According to r²SCAN+rVV10, Mg2 Sb2 Y1 (P3̄m1) has a states at Fermi level with spin-orbit coupling of 0.34 per eV per atom.
At the r²SCAN level, As1 Cu1 Pt1 S2 (Cmc2₁) shows a states at Fermi level with spin-orbit coupling of 0.03 per eV per atom.
At the r²SCAN level, Al2 Au1 Ba1 (Cmcm) shows a states at Fermi level with spin-orbit coupling of 0.41 per eV per atom.
At the r²SCAN level, Ga1 Nb1 Pt6 (P4/mmm) shows a states at Fermi level with spin-orbit coupling of 0.20 per eV per atom.
According to r²SCAN, Au3 Ga1 Sn1 (C2/m) has a states at Fermi level with spin-orbit coupling of 0.32 per eV per atom.
At the r²SCAN level, Hf3Mn4Ge4 (Immm) shows a states at Fermi level with spin-orbit coupling of 0.43 per eV per atom.
At the r²SCAN level, HfFe4B (P6/mmm) shows a states at Fermi level with spin-orbit coupling of 0.48 per eV per atom and a cohesive energy with spin-orbit coupling of 5.28 eV/atom.
At the r²SCAN level, HoPtGa (Pnma) shows a states at Fermi level with spin-orbit coupling of 0.43 per eV per atom.
At the r²SCAN level, Ge2 Hf2 Rh1 (C2/m) shows a states at Fermi level with spin-orbit coupling of 0.36 per eV per atom.
According to r²SCAN, Mn4 Pr3 Sn4 (Immm) (remark: 4f levels left out) has a states at Fermi level with spin-orbit coupling of 0.53 per eV per atom.
At the r²SCAN+rVV10 level, Ba2MgCu3Sb4 (P-4m2) shows a states at Fermi level with spin-orbit coupling of 0.10 per eV per atom.
According to r²SCAN, Si1 Sn1 Sr1 (C2/m) has a states at Fermi level with spin-orbit coupling of 0.14 per eV per atom.